HgCu2SiTe2Se2 (space group C2, no. 5) by HSE06 => theoretical bandgap 0.8 eV